DFT results

## β-Si$_3$N$_4$(0001) surface terminated with 6.0 NH$_2$ and 6.0 NH per nm², band of the Si-N stretch of NH2 bonded to Si (mixed with the motion of the slab's own bonds; 6 modes per cell) at the reacting site before the step N-MoF5* + N2H4 → N-MoF4(NHNH2)* + HF (earlier: MoF6 binds at N-H and loses F as HF; one surface proton had also moved), 1.5 nm² cell
r2SCAN+rVV10 results
remark: such values missed their lab check in r2SCAN+rVV10; less sure, as it couples to atoms that were held
lowest harmonic frequency in the band: 858 cm-1
maximum harmonic wavenumber among the band's modes: 895 cm-1
ν̃_harm (E ⊥ surface): 879 cm-1
harmonic vibrational wavenumber for polarisation in the surface plane: 868 cm-1

## In-Ga-Zn oxide (amorphous, 2:3:1 metal atomic ratio), O atom (bonded to 1 In and 2 Ga; 3.34 Å from the defect) at interstitial H (charge -1; as a hydroxyl; nearest metals In at 2.3 Å, Ga at 2.5 Å, Ga at 2.6 Å, Ga at 2.7 Å and Zn at 3.0 Å)
r2SCAN results
remark: not checked against measurements; a learned potential made the glass; metals trap two of the electrons, and in HSE06 such forms are almost never as stable as charge +1; includes a lasting rearrangement of the glass; without the cell's charged background, about 0.2 eV higher per unit of positive charge; with the core hole its sign may differ
O 1s binding energy shift without final-state effects, relative to the O average in the defect-free film: -0.13 eV
initial-state contribution to the O 1s binding energy shift, referenced to the same atom with no defect present: -0.39 eV

## cubic TaC (space group #225), freestanding 0.89-nm-thick (100)-oriented thin film, 4 atomic layers, 300 K, current along [011]
PBEsol on rescaled r2SCAN geometries results
remark: not checked against measurements
Sharvin conductance per width G$_{Sh}$/W at a Fermi-level offset of -0.2 eV: 11.1 G₀/nm
Sharvin conductance per width G$_{Sh}$/W at a Fermi-level offset of -0.1 eV: 11.4 G₀/nm
Sharvin conductance per width G$_{Sh}$/W at a Fermi-level offset of +0.1 eV: 11.9 G₀/nm
Sharvin conductance per width G$_{Sh}$/W at a Fermi-level offset of +0.2 eV: 12.2 G₀/nm

## an As vacancy near the interface of pseudomorphic In0.5Ga0.5As on InP(001), 3.7 Å into the In0.5Ga0.5As from interface 1, at a site bonded to 2 Ga + 2 In
HSE06 results
remark: one site in one model; not converged with the cell's size; this method missed its lab check
effective correlation energy U_eff at charge state 0: -0.11 eV
effective correlation energy U_eff at charge state -1: 0.50 eV